Relaxed structures from a DFT study of these cases:
- tricarbonyl(2,3-dimethylbutadiene)ruthenium adsorbed on bare cubic TaN(100), distorted
- the reaction Ru(dmbd)(CO)3 → Ru(dmbd)(CO)2* + CO* (Ru(dmbd)(CO)3 = tricarbonyl(2,3-dimethylbutadiene)ruthenium) on bare cubic TaN(100), distorted
- the reaction Ru(dmbd)(CO)3 → C9H9O3Ru* + H* (by C-H scission, on the surface's metal atoms; Ru(dmbd)(CO)3 = tricarbonyl(2,3-dimethylbutadiene)ruthenium) on bare cubic TaN(100), distorted
- the reaction Ru(dmbd)(CO)3 → RuC9H10O3* (in which its C bonds to the surface's N; Ru(dmbd)(CO)3 = tricarbonyl(2,3-dimethylbutadiene)ruthenium) on bare cubic TaN(100), distorted
- the reaction Ru(dmbd)(CO)3 → C9H9O3Ru* + H* (by C-H scission, with the H going to the surface's N; Ru(dmbd)(CO)3 = tricarbonyl(2,3-dimethylbutadiene)ruthenium) on bare cubic TaN(100), distorted

They can include metastable forms and reference structures, such as a clean host or a free molecule. Learned potentials proposed many of the starting structures, and made any amorphous part.

A slab (C9H10N48O3RuTa48), relaxed in r2SCAN+rVV10 with the first 32 atoms held:
119
Lattice="12.4087 0 0 0 12.4087 0 0 0 27.5" pbc="T T F"
N 0 0 6
N 3.102 0 6
N 6.204 0 6
N 9.306 0 6
Ta 1.551 1.551 6
Ta 4.653 1.551 6
Ta 7.755 1.551 6
Ta 10.858 1.551 6
N 0 3.102 6
N 3.102 3.102 6
N 6.204 3.102 6
N 9.306 3.102 6
Ta 1.551 4.653 6
Ta 4.653 4.653 6
Ta 7.755 4.653 6
Ta 10.858 4.653 6
N 0 6.204 6
N 3.102 6.204 6
N 6.204 6.204 6
N 9.306 6.204 6
Ta 1.551 7.755 6
Ta 4.653 7.755 6
Ta 7.755 7.755 6
Ta 10.858 7.755 6
N 0 9.306 6
N 3.102 9.306 6
N 6.204 9.306 6
N 9.306 9.306 6
Ta 1.551 10.858 6
Ta 4.653 10.858 6
Ta 7.755 10.858 6
Ta 10.858 10.858 6
N 10.826 4.837 8.041
Ta 6.376 0.007 8.116
N 4.677 1.379 8.126
N 10.926 1.375 8.107
N 1.529 1.739 8.122
N 7.748 1.728 8.135
Ta 6.046 3.122 8.118
N 1.549 4.461 8.118
N 4.637 4.826 8.128
Ta 6.39 6.198 8.124
Ta 9.1 6.251 8.097
N 4.64 7.569 8.09
N 10.873 7.562 8.12
N 1.514 7.924 8.11
Ta 6.047 9.282 8.149
Ta 12.19 9.284 8.142
N 1.525 10.648 8.109
N 7.733 10.685 8.124
N 4.682 11.032 8.128
N 10.899 11.028 8.115
Ta 0.2 12.402 8.146
Ta 9.223 0.008 8.221
Ta 9.458 3.107 8.221
Ta 12.228 3.121 8.17
N 7.771 4.496 8.159
Ta 0.155 6.185 8.165
Ta 2.958 6.186 8.241
N 7.71 7.931 8.193
Ta 3.22 9.304 8.219
Ta 9.445 9.287 8.165
Ta 2.983 12.402 8.196
Ta 3.237 3.11 8.251
Ta 1.625 1.536 10.223
Ta 7.875 1.456 10.239
Ta 10.742 1.468 10.223
Ta 4.549 1.589 10.215
Ta 10.875 4.545 10.219
Ta 1.663 4.664 10.223
N 9.393 6.085 10.184
N 6.133 6.278 10.212
Ta 1.639 7.719 10.208
Ta 4.569 7.854 10.186
Ta 4.532 10.831 10.218
Ta 1.623 10.893 10.204
Ta 7.857 11.006 10.232
Ta 10.753 11.005 10.217
N 6.206 3.033 10.295
Ta 4.58 4.596 10.331
N 12.377 9.331 10.326
N 6.188 0.012 10.381
N 0.024 3.04 10.415
N 0.033 6.207 10.379
Ta 10.67 7.807 10.378
N 6.184 9.335 10.384
N 9.279 9.444 10.407
N 0.03 0.007 10.451
N 9.252 3.094 10.49
Ta 7.705 4.709 10.524
N 3.135 6.219 10.613
Ta 7.904 7.712 10.61
N 3.123 0.004 10.683
N 3.042 3.073 10.71
N 3.028 9.322 10.676
N 9.309 0.013 10.945
C 6.518 4.914 12.231
C 9.126 7.625 12.247
O 5.281 4.74 12.393
O 10.387 7.846 12.446
O 10.605 4.669 12.452
C 9.514 5.068 12.763
Ru 7.975 6.009 13.116
H 6.113 8.334 13.148
C 6.358 7.444 13.722
H 5.51 6.808 13.948
H 7.94 9.546 13.932
C 7.45 7.587 14.635
C 8.111 8.921 14.81
H 6.147 5.185 14.952
C 7.229 5.197 15.012
H 9.185 8.849 14.972
C 7.932 6.413 15.287
H 7.668 4.279 15.384
H 7.669 9.43 15.672
H 9.939 7.066 15.786
C 9.145 6.428 16.171
H 9.541 5.419 16.28
H 8.877 6.789 17.169

A slab (C9H10N48O3RuTa48), relaxed in r2SCAN+rVV10 with the first 32 atoms held:
119
Lattice="12.4087 0 0 0 12.4087 0 0 0 27.5" pbc="T T F"
N 0 0 6
N 3.102 0 6
N 6.204 0 6
N 9.306 0 6
Ta 1.551 1.551 6
Ta 4.653 1.551 6
Ta 7.755 1.551 6
Ta 10.858 1.551 6
N 0 3.102 6
N 3.102 3.102 6
N 6.204 3.102 6
N 9.306 3.102 6
Ta 1.551 4.653 6
Ta 4.653 4.653 6
Ta 7.755 4.653 6
Ta 10.858 4.653 6
N 0 6.204 6
N 3.102 6.204 6
N 6.204 6.204 6
N 9.306 6.204 6
Ta 1.551 7.755 6
Ta 4.653 7.755 6
Ta 7.755 7.755 6
Ta 10.858 7.755 6
N 0 9.306 6
N 3.102 9.306 6
N 6.204 9.306 6
N 9.306 9.306 6
Ta 1.551 10.858 6
Ta 4.653 10.858 6
Ta 7.755 10.858 6
Ta 10.858 10.858 6
N 10.846 1.366 8.127
N 4.803 1.592 8.101
N 1.406 1.671 8.129
N 7.77 1.734 8.129
Ta 12.238 3.129 8.13
Ta 6.268 3.317 8.148
N 1.457 4.665 8.11
N 4.539 4.673 8.106
N 8.039 4.681 8.068
N 10.861 4.836 8.118
Ta 9.446 6.414 8.11
N 4.748 7.551 8.107
N 1.526 7.845 8.121
Ta 9.458 9.145 8.139
Ta 6.078 9.239 8.136
N 7.796 10.622 8.092
N 1.556 10.687 8.098
N 4.681 10.945 8.102
N 10.808 10.917 8.101
Ta 3.051 0.039 8.169
Ta 3.09 3.031 8.188
Ta 6.306 6.017 8.165
Ta 12.285 6.412 8.168
N 7.715 7.758 8.244
Ta 3.214 9.228 8.186
Ta 12.241 9.194 8.156
Ta 0.09 12.38 8.185
Ta 6.383 12.365 8.158
Ta 9.459 3.127 8.275
Ta 3.067 6.244 8.281
Ta 9.142 12.382 8.275
N 10.884 7.76 8.973
Ta 4.528 1.443 10.225
Ta 7.848 1.531 10.227
Ta 10.78 1.514 10.235
Ta 10.863 4.431 10.228
Ta 1.674 4.733 10.227
Ta 4.483 4.73 10.228
Ta 1.607 7.646 10.248
Ta 4.483 7.725 10.223
Ta 1.689 11.005 10.23
Ta 4.504 11.027 10.23
Ta 10.96 10.966 10.191
Ta 1.682 1.435 10.276
N 6.143 3.088 10.345
Ta 7.683 4.678 10.269
N 6.11 6.219 10.337
N 6.11 9.318 10.279
N 0.071 9.46 10.327
Ta 7.752 10.933 10.277
N 6.198 0.045 10.448
N 0.055 3.055 10.382
N 0.03 6.109 10.389
N 9.297 6.122 10.363
N 9.326 9.383 10.367
N 0.042 0.054 10.537
N 3.102 3.076 10.524
N 3.076 9.35 10.501
N 9.266 3.093 10.613
N 9.33 12.377 10.634
Ta 7.671 7.779 10.775
N 3.086 6.219 10.906
Ta 10.433 7.734 10.917
N 3.113 0.035 11.036
O 7.625 5.058 12.37
O 7.731 10.502 12.368
C 7.73 6.299 12.491
C 7.79 9.254 12.469
H 12.322 8.376 12.792
C 11.384 7.816 12.904
H 10.822 10.423 13.063
H 11.634 6.785 13.179
Ru 8.222 7.758 13.559
C 10.527 8.479 13.927
H 10.097 5.768 14.027
C 10.745 9.962 14.058
H 11.692 10.171 14.57
H 9.939 10.474 14.58
C 9.544 6.38 14.729
C 9.918 7.739 14.976
C 7.036 8.103 14.988
H 9.094 5.83 15.546
O 6.217 8.301 15.774
C 9.733 8.329 16.348
H 9.431 9.375 16.329
H 8.988 7.769 16.912
H 10.682 8.264 16.891

A slab (C9H10N48O3RuTa48), relaxed in r2SCAN+rVV10 with the first 32 atoms held:
119
Lattice="12.4087 0 0 0 12.4087 0 0 0 27.5" pbc="T T F"
N 0 0 6
N 3.102 0 6
N 6.204 0 6
N 9.306 0 6
Ta 1.551 1.551 6
Ta 4.653 1.551 6
Ta 7.755 1.551 6
Ta 10.858 1.551 6
N 0 3.102 6
N 3.102 3.102 6
N 6.204 3.102 6
N 9.306 3.102 6
Ta 1.551 4.653 6
Ta 4.653 4.653 6
Ta 7.755 4.653 6
Ta 10.858 4.653 6
N 0 6.204 6
N 3.102 6.204 6
N 6.204 6.204 6
N 9.306 6.204 6
Ta 1.551 7.755 6
Ta 4.653 7.755 6
Ta 7.755 7.755 6
Ta 10.858 7.755 6
N 0 9.306 6
N 3.102 9.306 6
N 6.204 9.306 6
N 9.306 9.306 6
Ta 1.551 10.858 6
Ta 4.653 10.858 6
Ta 7.755 10.858 6
Ta 10.858 10.858 6
N 10.851 1.337 8.117
N 4.585 1.393 8.104
N 1.566 1.732 8.133
N 7.782 1.74 8.142
Ta 9.508 3.076 8.15
N 1.53 4.477 8.127
N 7.811 4.452 8.078
N 4.7 4.83 8.079
N 10.853 4.825 8.101
Ta 9.135 6.251 8.103
N 4.738 7.549 8.104
N 1.537 7.931 8.118
Ta 9.474 9.274 8.095
N 1.614 10.64 8.086
N 4.606 11.022 8.101
N 10.806 11.037 8.079
Ta 9.108 12.4 8.132
Ta 6.304 0.002 8.219
Ta 3.271 3.133 8.168
Ta 6.056 3.085 8.173
Ta 12.267 3.108 8.246
Ta 0.127 6.209 8.153
Ta 3.013 6.196 8.188
Ta 6.404 6.184 8.202
N 10.888 7.622 8.239
N 7.727 7.916 8.21
Ta 3.297 9.263 8.158
Ta 6.058 9.307 8.162
Ta 12.25 9.335 8.168
N 7.742 10.693 8.156
Ta 0.122 12.368 8.229
Ta 2.915 12.405 8.171
Ta 7.633 1.428 10.244
Ta 1.446 1.542 10.23
Ta 4.749 1.499 10.229
Ta 10.953 1.627 10.203
Ta 1.694 4.742 10.233
Ta 4.594 4.739 10.21
Ta 7.661 4.69 10.159
N 9.27 6.179 10.196
Ta 1.719 7.656 10.213
Ta 4.585 7.657 10.212
N 9.253 9.358 10.167
Ta 1.533 10.951 10.183
Ta 4.736 10.965 10.212
Ta 10.928 4.604 10.274
N 6.146 9.266 10.345
Ta 10.94 10.765 10.3
N 9.287 0.001 10.35
N 3.125 3.07 10.442
N 9.293 3.1 10.362
N 0.066 6.261 10.394
N 0.16 9.242 10.352
N 3.13 9.361 10.415
Ta 7.596 10.948 10.382
N 3.074 0.042 10.48
N 6.212 3.134 10.514
N 6.226 6.227 10.519
N 12.373 0.001 10.588
N 0.101 3.17 10.581
Ta 7.848 7.838 10.637
Ta 10.868 7.839 10.737
N 6.132 0.057 10.925
N 3.14 6.178 10.906
C 10.415 6.427 12.308
C 8.007 9.027 12.312
C 10.667 9.339 12.346
O 10.599 5.187 12.362
O 7.771 10.278 12.408
O 10.986 10.553 12.424
Ru 9.613 7.982 13.191
H 8.193 5.655 14.368
C 8.402 6.687 14.631
H 9.415 10.346 14.819
H 7.536 7.295 14.851
C 9.093 9.315 14.909
H 10.356 4.95 14.978
H 8.037 9.181 15.1
C 9.678 6.969 15.175
H 11.662 6.093 15.292
C 10.053 8.356 15.314
H 12.206 8.113 15.445
H 11.633 9.785 15.433
C 10.624 5.856 15.518
C 11.413 8.777 15.786
H 10.555 5.644 16.59
H 11.438 8.795 16.88

A slab (C9H10N48O3RuTa48), relaxed in r2SCAN+rVV10 with the first 32 atoms held:
119
Lattice="12.4087 0 0 0 12.4087 0 0 0 27.5" pbc="T T F"
N 0 0 6
N 3.102 0 6
N 6.204 0 6
N 9.306 0 6
Ta 1.551 1.551 6
Ta 4.653 1.551 6
Ta 7.755 1.551 6
Ta 10.858 1.551 6
N 0 3.102 6
N 3.102 3.102 6
N 6.204 3.102 6
N 9.306 3.102 6
Ta 1.551 4.653 6
Ta 4.653 4.653 6
Ta 7.755 4.653 6
Ta 10.858 4.653 6
N 0 6.204 6
N 3.102 6.204 6
N 6.204 6.204 6
N 9.306 6.204 6
Ta 1.551 7.755 6
Ta 4.653 7.755 6
Ta 7.755 7.755 6
Ta 10.858 7.755 6
N 0 9.306 6
N 3.102 9.306 6
N 6.204 9.306 6
N 9.306 9.306 6
Ta 1.551 10.858 6
Ta 4.653 10.858 6
Ta 7.755 10.858 6
Ta 10.858 10.858 6
N 4.794 1.395 8.046
N 10.808 1.395 8.11
N 1.424 1.71 8.139
N 7.738 1.762 8.104
Ta 3.195 2.972 8.15
N 1.563 4.449 8.122
N 7.727 4.482 8.115
N 4.57 4.734 8.104
N 10.805 4.859 8.101
Ta 2.936 6.186 8.111
Ta 9.084 6.182 8.115
N 4.615 7.601 8.095
N 10.835 7.579 8.102
N 7.743 7.912 8.123
N 1.583 7.961 8.129
Ta 3.297 9.337 8.122
Ta 9.512 9.291 8.147
N 7.822 10.633 8.106
N 1.627 10.778 8.149
N 10.775 11.026 8.115
N 4.624 11.088 8.102
Ta 9.117 0.017 8.163
Ta 3.018 0.156 8.151
Ta 9.478 3.117 8.15
Ta 12.229 3.112 8.204
Ta 0.09 6.207 8.2
Ta 6.072 9.298 8.201
Ta 12.295 9.351 8.179
Ta 0.05 12.404 8.239
Ta 6.382 12.396 8.218
Ta 6.051 3.139 8.323
Ta 6.239 6.186 8.342
Ta 1.401 1.446 10.244
Ta 7.682 1.512 10.205
Ta 10.948 1.463 10.236
Ta 1.407 4.743 10.216
Ta 10.966 4.727 10.207
Ta 1.407 7.65 10.217
Ta 10.984 7.694 10.203
Ta 4.771 10.743 10.183
Ta 7.711 10.895 10.189
Ta 1.413 10.997 10.248
Ta 10.976 10.958 10.229
Ta 4.653 1.632 10.255
N 3.013 3.129 10.301
N 9.329 3.113 10.33
Ta 7.718 4.753 10.332
Ta 7.683 7.676 10.339
N 3.127 9.287 10.305
N 9.353 9.307 10.311
Ta 4.671 4.682 10.435
N 3.012 6.204 10.359
N 9.37 6.228 10.358
Ta 4.671 7.681 10.414
N 3.096 12.385 10.362
N 0.039 9.33 10.531
N 6.291 9.278 10.539
N 9.274 12.403 10.469
N 6.302 3.133 10.555
N 12.403 3.092 10.551
N 6.159 12.398 10.565
N 12.374 6.206 10.889
N 12.39 0.01 10.975
N 6.972 6.201 11.614
C 5.585 6.114 11.921
O 5.029 7.387 12.275
O 4.448 1.814 12.455
C 4.516 2.981 12.732
H 1.991 5.196 12.998
Ru 4.864 4.643 13.423
H 3.006 6.612 13.534
C 2.842 5.541 13.584
C 6.646 4.084 13.727
O 7.731 3.76 13.925
H 1.645 3.301 14.3
H 4.633 7.08 14.565
C 3.111 4.788 14.768
C 5.091 6.189 14.975
C 2.213 3.653 15.163
H 6.057 6.35 15.439
C 4.299 5.113 15.495
H 2.752 2.809 15.589
H 1.491 4.001 15.909
H 4.491 3.295 16.666
C 4.725 4.357 16.718
H 5.798 4.465 16.873
H 4.223 4.768 17.601

A slab (C9H10N48O3RuTa48), relaxed in r2SCAN+rVV10 with the first 32 atoms held:
119
Lattice="12.4087 0 0 0 12.4087 0 0 0 27.5" pbc="T T F"
N 0 0 6
N 3.102 0 6
N 6.204 0 6
N 9.306 0 6
Ta 1.551 1.551 6
Ta 4.653 1.551 6
Ta 7.755 1.551 6
Ta 10.858 1.551 6
N 0 3.102 6
N 3.102 3.102 6
N 6.204 3.102 6
N 9.306 3.102 6
Ta 1.551 4.653 6
Ta 4.653 4.653 6
Ta 7.755 4.653 6
Ta 10.858 4.653 6
N 0 6.204 6
N 3.102 6.204 6
N 6.204 6.204 6
N 9.306 6.204 6
Ta 1.551 7.755 6
Ta 4.653 7.755 6
Ta 7.755 7.755 6
Ta 10.858 7.755 6
N 0 9.306 6
N 3.102 9.306 6
N 6.204 9.306 6
N 9.306 9.306 6
Ta 1.551 10.858 6
Ta 4.653 10.858 6
Ta 7.755 10.858 6
Ta 10.858 10.858 6
N 4.602 1.352 8.103
N 10.8 1.436 8.127
N 7.8 1.716 8.113
N 1.563 1.755 8.096
Ta 3.312 3.093 8.137
Ta 6.043 3.095 8.148
Ta 9.409 3.226 8.135
N 1.565 4.461 8.101
N 7.661 4.525 8.146
N 4.616 4.804 8.124
N 10.981 4.828 8.059
Ta 2.918 6.202 8.144
N 4.614 7.569 8.099
N 10.844 7.585 8.136
N 7.787 7.824 8.11
N 1.616 7.964 8.109
Ta 3.321 9.316 8.139
Ta 9.46 9.319 8.106
N 1.584 10.692 8.111
N 7.753 10.658 8.14
N 4.615 11.037 8.115
N 10.865 11.037 8.146
Ta 9.155 12.377 8.114
Ta 0.133 0.024 8.21
Ta 2.894 0.018 8.163
Ta 9.215 6.089 8.158
Ta 0.179 6.225 8.227
Ta 6.055 9.275 8.18
Ta 12.323 9.309 8.235
Ta 6.288 12.392 8.221
Ta 12.293 3.116 8.29
Ta 6.251 6.167 8.392
Ta 4.777 1.418 10.212
Ta 7.642 1.409 10.21
Ta 1.47 1.533 10.204
Ta 10.959 1.625 10.213
Ta 1.457 4.709 10.207
Ta 1.453 7.82 10.217
Ta 10.977 7.876 10.231
Ta 1.437 10.832 10.224
Ta 10.968 10.774 10.234
Ta 4.772 10.967 10.227
Ta 7.637 10.975 10.236
N 9.265 3.008 10.301
N 3.131 3.095 10.301
Ta 10.86 4.581 10.268
N 9.326 6.28 10.337
Ta 4.776 7.715 10.308
Ta 7.66 7.694 10.312
N 3.116 9.337 10.322
N 9.32 9.327 10.343
N 6.221 3.023 10.44
Ta 4.744 4.673 10.407
N 3.059 6.242 10.361
N 3.062 12.4 10.432
N 9.32 12.391 10.365
Ta 7.697 4.668 10.492
N 6.234 9.382 10.472
N 12.364 0.014 10.62
N 12.365 6.23 10.56
N 0.074 3.114 10.657
N 0.042 9.322 10.841
N 6.206 12.394 10.951
N 6.222 6.983 11.609
C 6.25 5.613 11.962
O 4.935 5.127 12.26
O 10.44 4.513 12.409
C 9.237 4.656 12.527
H 7.737 1.33 12.997
H 5.72 1.712 13.02
H 4.534 3.016 13.29
Ru 7.655 4.887 13.433
H 9.336 1.774 13.629
C 5.315 2.413 13.752
C 8.283 1.653 13.89
C 7.992 6.665 13.998
C 6.362 3.297 14.36
O 8.253 7.715 14.382
H 4.85 1.815 14.544
C 7.735 2.917 14.481
H 8.214 0.831 14.611
H 5.051 4.973 14.651
C 6.025 4.576 14.912
H 9.656 3.642 15.118
C 8.59 3.839 15.159
H 6.396 4.867 15.886
H 8.262 4.322 16.07

A slab (C9H10N48O3RuTa48), relaxed in r2SCAN+rVV10 with the first 32 atoms held:
119
Lattice="12.4087 0 0 0 12.4087 0 0 0 27.5" pbc="T T F"
N 0 0 6
N 3.102 0 6
N 6.204 0 6
N 9.306 0 6
Ta 1.551 1.551 6
Ta 4.653 1.551 6
Ta 7.755 1.551 6
Ta 10.858 1.551 6
N 0 3.102 6
N 3.102 3.102 6
N 6.204 3.102 6
N 9.306 3.102 6
Ta 1.551 4.653 6
Ta 4.653 4.653 6
Ta 7.755 4.653 6
Ta 10.858 4.653 6
N 0 6.204 6
N 3.102 6.204 6
N 6.204 6.204 6
N 9.306 6.204 6
Ta 1.551 7.755 6
Ta 4.653 7.755 6
Ta 7.755 7.755 6
Ta 10.858 7.755 6
N 0 9.306 6
N 3.102 9.306 6
N 6.204 9.306 6
N 9.306 9.306 6
Ta 1.551 10.858 6
Ta 4.653 10.858 6
Ta 7.755 10.858 6
Ta 10.858 10.858 6
N 4.634 1.366 8.106
N 10.801 1.393 8.089
N 1.571 1.726 8.112
N 7.751 1.733 8.099
Ta 9.467 3.145 8.106
N 1.548 4.457 8.119
N 4.685 4.828 8.059
Ta 2.949 6.16 8.132
Ta 6.395 6.223 8.137
Ta 9.117 6.183 8.097
N 4.626 7.574 8.087
N 10.859 7.567 8.086
N 1.581 7.909 8.146
N 7.808 7.949 8.12
Ta 3.277 9.316 8.136
Ta 9.498 9.301 8.142
N 1.567 10.666 8.137
N 7.762 10.665 8.134
N 4.658 11.03 8.141
N 10.818 11.032 8.118
Ta 2.933 12.393 8.134
Ta 9.107 12.406 8.127
Ta 3.289 3.116 8.177
Ta 12.255 3.111 8.23
N 7.74 4.504 8.23
N 10.858 4.829 8.163
Ta 12.291 9.301 8.214
Ta 0.083 12.404 8.193
Ta 6.336 0.01 8.267
Ta 6.058 3.117 8.263
Ta 0.112 6.172 8.281
Ta 6.098 9.284 8.263
Ta 1.468 1.482 10.214
Ta 4.736 1.511 10.203
Ta 11.012 1.498 10.201
N 9.344 3.019 10.195
Ta 1.445 4.736 10.224
N 9.369 6.29 10.169
Ta 1.459 7.706 10.232
Ta 4.707 7.878 10.184
Ta 10.958 7.861 10.192
Ta 4.758 10.849 10.234
Ta 1.468 10.946 10.241
Ta 7.694 10.907 10.231
Ta 11.003 10.916 10.23
Ta 7.72 1.489 10.275
N 3.043 3.03 10.346
N 6.117 6.205 10.338
Ta 7.673 7.666 10.345
Ta 4.677 4.59 10.392
Ta 10.856 4.622 10.401
N 3.071 6.24 10.365
N 3.109 9.333 10.4
N 9.35 9.345 10.359
N 3.106 12.403 10.422
N 9.342 12.387 10.386
N 6.304 3.081 10.452
N 0.044 3.099 10.583
Ta 7.785 4.721 10.64
N 6.261 9.318 10.641
N 12.334 6.226 10.661
N 0.073 9.337 10.654
N 6.177 12.386 10.715
N 0.017 0.004 10.885
C 8.029 5.957 12.315
O 8.089 1.918 12.448
O 7.828 7.229 12.385
C 4.686 4.415 12.46
C 8.499 3.045 12.638
Ru 9.358 4.645 12.921
H 12.17 4.456 13.291
H 11.564 6.319 13.332
H 11.552 2.764 13.483
C 11.339 3.824 13.592
O 4.681 4.311 13.608
H 10.096 7.371 13.631
C 10.543 6.382 13.691
C 10.532 4.195 14.726
C 10.115 5.561 14.783
H 10.175 2.175 15.331
H 8.661 6.957 15.479
C 10.136 3.179 15.755
C 9.219 6.1 15.856
H 9.134 3.344 16.148
H 8.508 5.362 16.223
H 10.836 3.208 16.597
H 9.818 6.442 16.707

A slab (C9H10N48O3RuTa48), relaxed in r2SCAN+rVV10 with the first 32 atoms held:
119
Lattice="12.4087 0 0 0 12.4087 0 0 0 27.5" pbc="T T F"
N 0 0 6
N 3.102 0 6
N 6.204 0 6
N 9.306 0 6
Ta 1.551 1.551 6
Ta 4.653 1.551 6
Ta 7.755 1.551 6
Ta 10.858 1.551 6
N 0 3.102 6
N 3.102 3.102 6
N 6.204 3.102 6
N 9.306 3.102 6
Ta 1.551 4.653 6
Ta 4.653 4.653 6
Ta 7.755 4.653 6
Ta 10.858 4.653 6
N 0 6.204 6
N 3.102 6.204 6
N 6.204 6.204 6
N 9.306 6.204 6
Ta 1.551 7.755 6
Ta 4.653 7.755 6
Ta 7.755 7.755 6
Ta 10.858 7.755 6
N 0 9.306 6
N 3.102 9.306 6
N 6.204 9.306 6
N 9.306 9.306 6
Ta 1.551 10.858 6
Ta 4.653 10.858 6
Ta 7.755 10.858 6
Ta 10.858 10.858 6
N 1.546 10.66 8.049
N 4.621 1.354 8.121
N 10.858 1.356 8.107
N 1.607 1.741 8.108
N 7.839 1.685 8.128
Ta 3.307 3.106 8.121
Ta 9.503 3.084 8.12
N 1.578 4.475 8.145
N 7.784 4.455 8.13
N 4.635 4.827 8.114
N 10.811 4.819 8.135
Ta 2.919 6.205 8.147
Ta 9.129 6.217 8.142
N 4.616 7.584 8.119
N 10.783 7.621 8.109
N 1.578 7.931 8.115
N 7.743 7.948 8.1
Ta 12.238 9.283 8.131
Ta 9.47 9.36 8.137
N 7.702 10.68 8.1
N 4.662 11.06 8.099
Ta 9.198 12.314 8.118
Ta 6.1 3.079 8.194
Ta 12.306 3.104 8.228
Ta 0.036 6.23 8.236
Ta 6.302 6.2 8.218
Ta 3.283 9.333 8.153
Ta 6.052 9.323 8.232
N 10.922 10.995 8.225
Ta 0.165 12.391 8.225
Ta 2.931 12.378 8.181
Ta 6.352 0.005 8.259
Ta 7.636 1.474 10.216
Ta 1.478 1.561 10.196
Ta 4.717 1.565 10.201
Ta 10.962 1.7 10.2
Ta 1.476 4.691 10.238
Ta 4.775 4.679 10.22
Ta 7.676 4.716 10.228
Ta 1.491 7.626 10.214
Ta 7.659 7.638 10.211
Ta 4.762 7.682 10.226
N 9.309 9.22 10.241
Ta 4.711 10.812 10.2
Ta 1.493 10.959 10.217
N 9.311 0.113 10.311
N 9.342 3.156 10.331
Ta 10.999 4.734 10.261
N 0.023 9.312 10.313
Ta 7.662 10.928 10.306
N 3.11 0.044 10.427
N 3.13 3.119 10.366
N 3.125 6.17 10.437
N 9.305 6.19 10.42
N 3.104 9.258 10.358
N 12.335 0.05 10.492
Ta 11.006 7.676 10.48
N 6.25 3.094 10.614
N 6.226 9.272 10.559
Ta 10.738 10.905 10.627
N 6.108 0.008 10.67
N 0.056 3.135 10.717
N 6.195 6.181 10.832
N 0.116 6.102 11.226
H 0.153 6.052 12.248
C 9.452 10.797 12.286
O 1.298 10.886 12.437
O 8.199 10.907 12.37
C 10.774 8.034 12.633
C 0.153 10.674 12.73
H 9.701 7.914 12.815
H 1.067 7.872 12.969
Ru 10.926 10.213 13.51
C 0.573 7.723 13.935
C 11.525 8.103 13.852
H 0.691 6.669 14.213
H 8.797 8.632 14.242
C 10.903 11.732 14.632
H 1.121 8.317 14.664
C 9.536 9.165 14.829
C 10.869 8.647 15.018
O 10.859 0.229 15.337
H 9.115 9.697 15.675
H 0.175 8.905 16.339
C 11.514 8.704 16.372
H 11.371 7.748 16.887
H 11.043 9.475 16.981

A slab (C9H10N48O3RuTa48), relaxed in r2SCAN+rVV10 with the first 32 atoms held:
119
Lattice="12.4087 0 0 0 12.4087 0 0 0 27.5" pbc="T T F"
N 0 0 6
N 3.102 0 6
N 6.204 0 6
N 9.306 0 6
Ta 1.551 1.551 6
Ta 4.653 1.551 6
Ta 7.755 1.551 6
Ta 10.858 1.551 6
N 0 3.102 6
N 3.102 3.102 6
N 6.204 3.102 6
N 9.306 3.102 6
Ta 1.551 4.653 6
Ta 4.653 4.653 6
Ta 7.755 4.653 6
Ta 10.858 4.653 6
N 0 6.204 6
N 3.102 6.204 6
N 6.204 6.204 6
N 9.306 6.204 6
Ta 1.551 7.755 6
Ta 4.653 7.755 6
Ta 7.755 7.755 6
Ta 10.858 7.755 6
N 0 9.306 6
N 3.102 9.306 6
N 6.204 9.306 6
N 9.306 9.306 6
Ta 1.551 10.858 6
Ta 4.653 10.858 6
Ta 7.755 10.858 6
Ta 10.858 10.858 6
N 1.504 7.956 8.027
N 4.643 1.369 8.128
N 1.604 1.724 8.113
N 7.754 1.732 8.14
Ta 9.495 3.069 8.112
N 1.608 4.498 8.107
N 7.83 4.462 8.081
N 10.856 4.812 8.11
N 4.621 4.855 8.083
Ta 9.143 6.239 8.128
N 4.7 7.543 8.076
N 10.896 7.568 8.059
Ta 9.442 9.231 8.125
N 1.569 10.651 8.103
N 7.758 10.674 8.092
N 4.617 11.03 8.118
N 10.805 11.012 8.101
Ta 2.91 12.405 8.145
Ta 9.124 12.404 8.136
N 10.852 1.342 8.16
Ta 3.297 3.103 8.168
Ta 6.092 3.132 8.24
Ta 12.326 3.083 8.208
Ta 0.157 6.231 8.244
Ta 6.403 6.169 8.154
Ta 2.921 6.262 8.175
N 7.718 7.893 8.244
Ta 3.251 9.262 8.188
Ta 6.059 9.297 8.164
Ta 0.124 12.396 8.199
Ta 12.254 9.28 8.284
Ta 6.327 12.396 8.257
Ta 7.664 1.472 10.228
Ta 1.461 1.596 10.237
Ta 4.728 1.551 10.223
Ta 11.014 4.509 10.217
Ta 1.466 4.565 10.222
Ta 4.656 4.57 10.176
N 9.394 6.189 10.239
Ta 4.594 7.811 10.156
Ta 10.979 10.808 10.207
Ta 1.51 10.888 10.2
Ta 4.691 10.901 10.2
Ta 10.992 1.618 10.252
N 9.336 3.081 10.348
Ta 7.693 4.778 10.281
N 9.305 9.32 10.273
Ta 7.664 10.932 10.264
N 3.08 0.025 10.433
N 9.318 0.007 10.362
N 3.107 6.133 10.408
N 6.083 6.251 10.377
Ta 1.515 7.726 10.39
Ta 10.882 7.811 10.394
N 6.146 9.264 10.408
N 3.125 3.066 10.481
N 12.382 6.153 10.504
N 3.104 9.364 10.461
N 12.399 0.001 10.635
N 6.245 3.105 10.571
N 0.087 9.325 10.574
N 6.128 0.015 10.689
Ta 7.724 7.717 10.752
N 0.034 3.074 10.902
H 1.58 7.589 12.164
O 7.743 4.992 12.413
C 7.916 9.214 12.407
O 7.771 10.448 12.366
C 7.94 6.218 12.47
H 10.323 10.523 12.482
C 10.655 7.741 12.553
H 10.986 6.756 12.889
H 11.951 10.269 13.185
C 10.879 10.154 13.363
Ru 8.537 7.737 13.483
C 10.56 8.706 13.611
H 10.588 10.819 14.174
H 10.492 6.082 14.548
C 7.111 7.892 14.734
C 10.143 8.23 14.897
C 9.833 6.818 14.994
O 6.269 7.953 15.512
H 9.395 6.501 15.934
H 9.613 10.111 15.851
C 10.002 9.123 16.096
H 10.977 9.252 16.577
H 9.334 8.669 16.827
